Simulation summary

With HSE, we obtain for a N<sub>O</sub>-Zr<sub>Hf</sub> pair in m-HfO<sub>2</sub> (charge +2, spin 1/2, on the O site with 3 Hf at a mean 2.08 Å, about C1 symmetry, nucleus: O with 1 N at 1.38 Å, 2 Hf at 2.26 to 2.28 Å and 1 Zr at 2.28 Å, 1.38 Å from the atom with the most spin) a smallest-magnitude principal value of the ¹⁷O hyperfine tensor of 6.83 MHz, an intermediate-magnitude principal value of the ¹⁷O hyperfine tensor of 10.6 MHz, a ¹⁷O HFC principal value A<sub>ii</sub> (greatest in magnitude) of -57.6 MHz and an A<sub>iso</sub>^core(¹⁷O) of 16.1 MHz.